{"compound": "La3TiAl2O9", "space_group": "P4/mmm", "method": "MACE-MPA-0 (machine-learned potential)", "elastic constant C44 [GPa]": 117.1}
{"compound": "Ga2AuLi", "space_group": "Fm-3m", "system": "on the lattice of LiIrGa2", "method": "r²SCAN", "elastic constant C44 [GPa]": 69.95, "ν_H": 0.433}
{"compound": "face-centered cubic Cu", "method": "PBE", "elastic constant C44 [GPa]": 78.29, "experiment": "C44 = 75.3 GPa (cubic, single crystal, 298 K, adiabatic)"}
{"compound": "ordered Cd0.375Zn0.625S", "space_group": "P3m1", "method": "SevenNet-l3i5 (machine-learned potential)", "elastic constant C44 [GPa]": 16.62, "ν_H": 0.348, "polycrystalline P-wave velocity [km/s]": 4.569, "aggregate shear-wave velocity V_S [km/s]": 2.204, "Debye temperature from elastic constants [K]": 261.7}
{"compound": "ordered AlAs0.5Sb0.5", "space_group": "P-4m2", "system": "on the lattice of Ga2AsSb", "method": "PET-OMat-S (machine-learned potential)", "elastic constant C44 [GPa]": 41.80, "ν_H": 0.256, "polycrystalline P-wave velocity [km/s]": 5.069, "aggregate shear-wave velocity V_S [km/s]": 2.904, "Debye temperature from elastic constants [K]": 320.8}
{"compound": "YSc2N3", "space_group": "P-3m1", "method": "MACE-MPA-0 (machine-learned potential)", "elastic constant C44 [GPa]": 145.5, "ν_H": 0.191, "polycrystalline P-wave velocity [km/s]": 8.878, "aggregate shear-wave velocity V_S [km/s]": 5.488, "Debye temperature from elastic constants [K]": 773.8}
{"compound": "TaTe4", "space_group": "P4/mcc", "method": "PBE", "elastic constant C44 [GPa]": 12.37}
{"compound": "Ta2VC3", "space_group": "P-3m1", "method": "MACE-MPA-0 (machine-learned potential)", "elastic constant C44 [GPa]": 222.9, "ν_H": 0.248, "polycrystalline P-wave velocity [km/s]": 7.085, "aggregate shear-wave velocity V_S [km/s]": 4.103, "Debye temperature from elastic constants [K]": 619.0}